HSE06 on r2SCAN geometries predicts that an O atom (bonded to 1 In and 2 Ga; 3.89 Å from the defect) at an O vacancy (charge 0; the missing O was bonded to 1 In and 2 Ga; nearest metals Ga at 1.5 Å, In at 1.8 Å, Ga at 2.3 Å, Ga at 3.2 Å and Ga at 3.4 Å) in a-In-Ga-O (cation ratio In:Ga = 1:5) (remark: such values missed their lab check; a learned potential made the glass; the sign means little, as η is near 1) has a C_Q (e²qQ/h) of ¹⁷O of -5.21 MHz.

HSE06 on r2SCAN geometries predicts that an O atom (bonded to 1 In and 3 Zn; 3.69 Å from the defect) at an O vacancy (charge +2; the missing O was bonded to 2 In and 1 Ga; nearest metals Ga at 1.8 Å, In at 2.4 Å, In at 2.6 Å, Zn at 3.2 Å and In at 3.5 Å) in amorphous mixed oxide of indium, gallium and zinc in the atomic proportions 5:1:6 (remark: such values missed their lab check; a learned potential made the glass) has a C_Q (e²qQ/h) of ¹⁷O of 3.30 MHz.

r2SCAN+rVV10 predicts that (0001)-oriented wurtzite Zn0.67Mg0.33O between shorted (111)-oriented copper electrodes (8 cation layers thick, ordered alloy with minority cations in zigzag chains, fcc Cu strained to match the film, abrupt interfaces, single domain) (remark: the same calculation in HSE06 missed its lab check; a band edge is near the Fermi level in r2SCAN+rVV10, so carriers may spill into the film) has an n-type Schottky barrier with polarisation pointing away from the interface of 0.21 eV, a Φ_n (P pointing toward the interface) of 0.51 eV, a hole injection barrier at the electrode from which the polarization points away of 1.93 eV and a hole Schottky barrier height with polarization pointing toward the interface of 1.62 eV.

r2SCAN-D4/SMD//B3LYP-D4 predicts that the aqueous cleavage of the Al-O bond of AlF2(H2O)-OAl(OH)2(H2O) (a cluster model of Al2O3) by H2O2 (keeping its O-O bond) (3 further explicit waters, etchant at 1 mol/L, a path on which the metal first binds the new group) (remark: this method missed its lab check; the metal has fewer neighbors than in many solids, so may react far more easily than its film; the metal may hold too few waters; ωB97M-V's barriers on metals are below measured ones; forms with a further bridge, which can be much lower, were left out) has a free energy of activation ΔG_act (25 °C, max. rise from reactants or any prior minimum) of 55.6 kJ mol⁻¹ and a log10 of the Eyring rate constant per bond (s⁻¹) at 25 °C and 1 M etchant of 3.1.

DFT-r2SCAN predicts that Mg/Mo co-substituted ZrO2 (monoclinic, P21/c) with cation fractions of 6.25% and 6.25%, respectively (zero stress, one Zr28Mg2Mo2O64 special quasirandom structure (SQS)) (remark: not checked against measurements) has a ⟨ε_∞⟩ of 5.00.

detailed balance with unit sticking on r2SCAN+rVV10//rev-vdW-DF2 gives Al(acac)(CH3)2 adsorbed on Al/Cu-terminated θ-CuAl2(101) (acac: acetylacetonate) (remark: the same calculation in rev-vdW-DF2 missed its lab check on binding energies) a common logarithm of the desorption rate coefficient k_des in s⁻¹ at 200 °C of 6.3, a common logarithm of the desorption rate coefficient k_des in s⁻¹ at 300 °C of 8.7 and a common logarithm of the desorption rate coefficient k_des in s⁻¹ at 400 °C of 10.4.

RPBE//r2SCAN+rVV10 predicts that the reaction AsH2C(CH3)3(g) + CH3* → AsHC(CH3)3* + CH4(g) (exchange with a surface group; the molecule's H atom bonds to the surface group's C atom, and the rest of the molecule stays on the surface) at a surface Ga atom on GaAs(111)A-2×2, otherwise clean (co-adsorbed H on an adjacent As, slab supercell with 1.66 nm² surface area per side) (remark: not checked against measurements) has a barrier height referenced to the adsorbed state of 1.18 eV, a relative energy of the transition state (zero = separated reactants) of 1.17 eV and a reverse reaction barrier relative to the adsorbed product state of 1.70 eV.

rev-vdW-DF2 gives the band of the symmetric N-H stretch of weakly hydrogen-bonded NH2 bonded to Si (one mode per cell) at the reacting site before the step N-H* + B2H6 → N-B2H5* + H2 on NH2/NH-terminated β-Si3N4(0001) (6.0 NH2 nm⁻², 6.0 NH nm⁻²) (A_cell = 1.5 nm²) (remark: such values missed their lab check in r2SCAN+rVV10) a harmonic wavenumber of 3392 cm^-1.

DFT-r2SCAN gives Au on the Ti site (Au_{Ti}) in rutile (TiO2) (overall spin moment 1 μB when the defect charge is -2, 0 μB when it is -3, metastable arrangement when it is -2) (remark: the carrier changes its orbital on the way; depends on the cell's size; a lower state was found; such barriers missed their lab check, and real ones can be far lower) a classical electron capture barrier at charge -2 from the configuration coordinate diagram of 0.00 eV and a Marcus electron-capture barrier, q = -2 of 0.00 eV.

DFT-PBEsol gives the band of the symmetric N-C stretch of CH3 bonded to N (mixed with the rock of CH3 bonded to N; the higher in wavenumber of 2 such; one mode per cell) at the reacting site after the step SiMe2(NMe2)2 → SiMe2(NMe2)* + NMe2* on Al2O3(0001) (α phase, bare surface) (A_cell = 1.4 nm²) (remark: not checked against measurements; other bonds also changed, which the equation doesn't show; the product may have lower forms; rough, from few k-points) an integrated IR absorption intensity per cell, summed over both in-plane polarisations of 18 km/mol.

DD-r2SCAN gives N at an interstitial site (N_{i}) in 3C-SiC (total magnetization (μB): 1 for q = +2, 0 for q = +1) (remark: the spin is unsure; a lower electronic state was found) a configuration-coordinate difference ΔQ between the q = +2 and q = +1 equilibrium geometries of 0.93 amu^½ Å and a largest atomic displacement between the +2 and +1 charge states of 0.09 Å.

transition-state theory on r2SCAN+rVV10 gives an isolated W adatom on Cu(111) whose top layer contains Bi at a fraction of 1/4 (remark: not checked against measurements; the adatom is metastable, as it's lower once it enters or rearranges the surface; functionals disagree on its spin; the added element's arrangement is assumed) a k_hop per path along the easiest direction (T = 25 °C) of 62 s⁻¹, a k_hop per path along the easiest direction (T = 100 °C) of 8800 s⁻¹, a k_hop per path along the easiest direction (T = 250 °C) of 2.5e+06 s⁻¹ and a k_hop per path along the easiest direction (T = 400 °C) of 5.7e+07 s⁻¹.

HSE06 on r2SCAN geometries gives a Zn atom (bonded to 5 O; 3.44 Å from the defect) at an O vacancy (charge +2; the missing O was bonded to 3 In; nearest metals In at 2.5 Å, In at 2.6 Å, In at 3.0 Å, Zn at 3.2 Å and Zn at 3.4 Å) in amorphous mixed oxide of indium, gallium and zinc in the atomic proportions 3:1:2 (remark: such values missed their lab check; a learned potential made the glass) a zinc-67 quadrupolar coupling C_Q of 8.9 MHz.

RPBE on r2SCAN geometries gives Cr diffusion via vacancies in Al2Pt (Fm-3m) (occupying the Al lattice site, associated with a missing Al atom) (remark: the same calculation in r2SCAN missed its lab check) an activation energy of diffusion at a fixed vacancy concentration of 0.89 eV.

rev-vdW-DF2 on r2SCAN+rVV10 geometries gives the reaction Si-O + CH3OH → Si-OCH3 + H-O of one molecule with one Si-O bond in HfSiO4 glass (local environment of one typical 1.66 Å bond: 4 O around the attacked Si, 1 Si and 2 Hf around the leaving O, whose remaining bonds make 100° and 101° with that bond) (remark: not checked against measurements; a learned potential made the glass; other bonds change too; the search is unsure in glasses with a metal) an energy of the unreacted molecule adjacent to the bond vs. the isolated molecule and guest-free glass of -0.22 eV.

r2SCAN+rVV10 predicts that Sb5 cluster adsorbed on monolayer MoTe2 (energetically best mounded or standing shape) has a minimum Sb-Sb interatomic distance in the cluster of 2.82 Å, a distance to the nearest surface Te atom of 3.59 Å, a q_B(cluster) of 0.08 e, a total Hirshfeld spin moment of the cluster of 0.8 μ_B and a cluster adhesion energy referenced to the unrelaxed gas-phase cluster in its supported shape (positive means bound) of 0.85 eV.

harmonic transition-state theory on RPBE//rev-vdW-DF2 predicts that the dissociation step H2(a) → 2 H(a) over Ru(10-15) with an acac surface density of 2.4 nm⁻² (1.69 nm² cell, acac: acetylacetonate) has a log10 of the reverse reaction rate per site in s⁻¹ at unit coverages and 300 °C of 6.7 and a log10 of the reactive sticking coefficient at 300 °C, neglecting site blocking by the layer of -1.3.

DFT-r2SCAN gives a Ga atom (bonded to 4 O; 2.80 Å from the defect) at interstitial H (charge +1; as a hydroxyl; nearest metals Ga at 2.4 Å, Ga at 2.4 Å, Ga at 2.8 Å, Zn at 2.9 Å and Ga at 3.0 Å) in a-Ga-Zn-O (cation ratio Ga:Zn = 5:1) (remark: not checked against measurements; a learned potential made the glass; without the cell's charged background, about 0.2 eV higher per unit of positive charge; with the core hole its sign may differ) an initial-state gallium 1s core-electron binding energy minus its mean value in the film without defects of 0.23 eV and an initial-state Ga 1s core-level binding energy shift relative to the same atom in the defect-free structure of 0.18 eV.

DFT-HSE06 gives a pair made of Mg on the B site and C on the N site (Mg_{B}–C_{N}) in hexagonal BN (at the measured lattice, charge +1, spin 1/2, about Cs symmetry, nucleus: C with 2 B at 1.49 Å and 1 Mg at 2.10 Å, part of the defect, 2.69 Å from the atom with the most spin) a principal ¹³C hyperfine coupling constant of smallest magnitude of 34.9 MHz, an intermediate-magnitude principal value of the ¹³C hyperfine tensor of -43.5 MHz, a principal ¹³C hyperfine coupling constant of largest magnitude of 89.5 MHz and a core contribution to A_iso(¹³C) of 6.85 MHz.

ωB97M-V//r2SCAN+rVV10 with a CCSD(T) cluster correction predicts that the ligand transfer F* + HCOOH → HCOO* + HF, which hands HCOO to a top Si atom (originally bonded to 3 O and 1 F) on amorphous SiO2 with 4.1 F/nm² (A = 1.45 nm² per surface cell) (remark: r2SCAN+rVV10 missed its lab check on barriers; one patch of a glass that a learned potential made; the surface is metastable, as it has a lower form) has an E(TS) − E(adsorbed state) of 1.25 eV, an apparent activation barrier relative to the separated reactants of 0.66 eV, an activation energy of the reverse reaction, measured from the adsorbed products of 0.60 eV and a maximum energy climb along the path through desorption, from any state to a later one of 1.25 eV.

dielectric-dependent r2SCAN hybrid on r2SCAN geometries gives scandium on the gallium site at the undissociated basal-plane screw dislocation in GaN (P63mc) (Burgers vector 1/3⟨11-20⟩, line along ⟨11-20⟩, core structure: shuffle set, in the middle of a six-membered ring, one defect per 12.7 Å of line) (remark: the same calculation in r2SCAN missed its lab check in Si) a binding energy to the dislocation in charge state 0 (positive = attractive) of 1.04 eV.

PBEsol on HSE06 geometries predicts that an O vacancy with added H (charge +1; 5.7 Å into the amorphous SiO2 from the interface; nearest its centre are H at 0.1 Å, Si at 1.6 Å and Si at 1.6 Å) in a stack of amorphous InGaZnO4 capped with amorphous SiO2 (model no. 2) (remark: atoms' shifts narrowly missed their lab check; one small model of the interface) has a defect-induced Si 2p XPS binding energy shift in the initial-state approximation for the one atom of the lower-valued of 2 types located 1.6 Å from the center of the defect of 1.68 eV, a defect-induced ΔE_B(Si 2p) (initial state, one atom 1.6 Å from the defect center, higher of 2 distinct values there) of 1.75 eV, a defect-induced initial-state O 1s CLS of a single atom at 2.3 Å from the centre of the defect of 1.52 eV, a defect-induced initial-state O 1s CLS of a single atom at 2.4 Å from the centre of the defect of 1.52 eV, a defect-induced initial-state O 1s CLS of a single atom at 2.5 Å from the centre of the defect of 1.34 eV and a defect-induced initial-state O 1s binding-energy shift averaged over 2 atoms 2.6 Å from the defect center (lower-valued of 2 site types at that distance) of 1.38 eV.

DFT-HSE06 gives a pair made of H at an interstitial site and P on the Si site (H_{i}–P_{Si}) in Si2N2O (Cmc21) (ground-state structure at each charge state q) (remark: not checked against measurements) a lowest of the three principal elastic dipole components, charge -2, Fermi level pinned to the VBM (positive = lattice dilation) of 10.9 eV, an intermediate principal value of the elastic dipole tensor (positive = expansive) for charge state -2, Fermi level at the VBM of 14.7 eV and a largest elastic dipole eigenvalue at charge -2, Fermi energy at the valence-band maximum (positive if the lattice expands) of 21.8 eV.

HSE06 at r2SCAN's lattice gives a pair made of Si on the Zn site and Mg on the Zn site (Si_{Zn}–Mg_{Zn}) in wurtzite ZnO (P63mc) (charge state +2, Cs symmetry) (remark: further local modes may be missing) an average Si–O bond length over 4 bonds to the defect Si of 1.658 Å and an average Mg–O bond length over 3 bonds to the defect Mg of 1.944 Å.